crystal  case  functional  remark  result
β-Si3N4(0001) with 6.0 NH2 and 6.0 NH per nm²  reaction Al-N-H* + SiH2Cl2 → Al-N-SiH2Cl* + HCl (next cycle's ligand exchange; following N-H* + AlMe3 → N-AlMe2* + CH4 and then N-AlMe2* + NH3 → N-AlMe(NH2)* + CH4 and then N-AlMe(NH2)* + NH3 → N-Al(NH2)2* + CH4; the grafted Al is bonded to one N and two NH2 of the surface), 1.50 nm² cell  transition-state theory on RPBE//r2SCAN+rVV10  r2SCAN+rVV10 missed its lab check on barriers; the products lie above the transition state  log10 k for the surface reaction of the adsorbed reactant (k in s⁻¹, 100 °C) 6.6; log10 k for the surface reaction of the adsorbed reactant (k in s⁻¹, 200 °C) 7.8; log10 k for the surface reaction of the adsorbed reactant (k in s⁻¹, 300 °C) 8.5; log10 k for the surface reaction of the adsorbed reactant (k in s⁻¹, 400 °C) 9.0
α-cristobalite SiO2(101) with a single-silanol density of 4.9 nm⁻²  reaction O-H* + [Cu(iPr-amd)]2 → O-Cu2(iPr-amd)* + HiPr-amd (first ligand exchange; iPr-amd = N,N'-diisopropylacetamidinato), 1.63 nm² surface cell  transition-state theory on HSE06-D3(BJ)//r2SCAN+rVV10  r2SCAN+rVV10 missed its lab check on barriers; the products lie above the transition state  log10 k for the surface reaction of the adsorbed reactant (k in s⁻¹, 100 °C) 6.4; log10 k for the surface reaction of the adsorbed reactant (k in s⁻¹, 200 °C) 7.7; log10 k for the surface reaction of the adsorbed reactant (k in s⁻¹, 300 °C) 8.5; log10 k for the surface reaction of the adsorbed reactant (k in s⁻¹, 400 °C) 9.0
otherwise clean Si(001)-(2×1) with all first-layer atoms being Ge  reaction SiHCl2* → SiCl2* + H* (decomposition of an adsorbed fragment; the group's H moves to a surface Ge atom that is two bonds from its site) at the two atoms of one dimer (Ge-SiHCl2 and Ge-H), surface cell area 2.36 nm²  transition-state theory on HSE06-D3(BJ)//r2SCAN+rVV10  r2SCAN+rVV10 missed its lab check on barriers; a bare dimer is flat rather than buckled in some state; a lower path may exist; a spin crossing wasn't calculated; its electronic state is in doubt; the reference surface relaxed to a lower form  common logarithm of the reaction rate constant over the barrier (s⁻¹) at T = 400 °C 3.8; common logarithm of the reaction rate constant over the barrier (s⁻¹) at T = 600 °C 5.9; common logarithm of the reaction rate constant over the barrier (s⁻¹) at T = 800 °C 7.3; common logarithm of the reaction rate constant over the barrier (s⁻¹) at T = 1000 °C 8.3
(010)-oriented β-Ga2O3 with a hydroxylated surface, 5.8 terminal and 5.8 bridge-bonded OH per nm²  reaction OH* + EtOH → OEt* + H2O (surface group's replacement), surface cell area 1.37 nm²  transition-state theory on r2SCAN+rVV10  not checked against measurements; the barrier may be largely the molecule's release from another site; the products lie above the transition state  log10 k (s⁻¹) for barrier crossing from the adsorbed state, 400 °C 8.1
otherwise H-covered Si(110)  reaction GeCl3* + H* → GeCl2* + HCl(g) (elimination from an adsorbed fragment; the group's Cl leaves with the other site's H) at two bonded surface atoms (Si-GeCl3 and Si-H), 1.25 nm² cell  transition-state theory on r2SCAN+rVV10  not checked against measurements; the saddle may be that of another motion  decadic logarithm of the unimolecular rate constant in s⁻¹ for barrier crossing at 400 °C -4.0; decadic logarithm of the unimolecular rate constant in s⁻¹ for barrier crossing at 600 °C 0.2; decadic logarithm of the unimolecular rate constant in s⁻¹ for barrier crossing at 800 °C 2.9; decadic logarithm of the unimolecular rate constant in s⁻¹ for barrier crossing at 1000 °C 4.7